Simulation summary

At the RPBE level, a single Mn atom adsorbed on the Rh(111) surface at a biaxial tensile strain of 1.5% (remark: not checked against measurements) shows a surface migration energy by the hopping mechanism, easiest direction of 0.122 eV.